Calculated properties

formula, system, method, remark, result
the reaction Ru(C2H5)Cp(CO)2* → Ru(cyclo[CCHCHCHCH])(C2H5)(CO)2* + H* on Ru(10-15) precovered with 4.1 C2H5 per nm², 1.69 nm² cell, harmonic transition-state theory on optB88-vdW//rev-vdW-DF2, "the same calculation in rev-vdW-DF2 missed its lab check on clean surfaces' barriers; the barrier may be far too high, as the path may not begin at the reactant's lowest pose; may be too fast, as any rise to the separated fragments isn't counted", lg(k_fwd/s⁻¹) at 200 °C 5.8; lg(k_fwd/s⁻¹) at 300 °C 7.0; lg(k_fwd/s⁻¹) at 400 °C 7.9
gaseous AlH2(OEt), name: ethoxodihydridoaluminium, binary-encounter-Bethe (BEB) theory on G0W0 levels//ωB97X-D3(BJ), not checked against measurements, "k_iz (Maxwellian, T_e = 2 eV) 2e-16 m³/s; k_iz (Maxwellian, T_e = 3 eV) 1.9e-15 m³/s; k_iz (Maxwellian, T_e = 5 eV) 1.4e-14 m³/s; k_iz (Maxwellian, T_e = 10 eV) 7.6e-14 m³/s"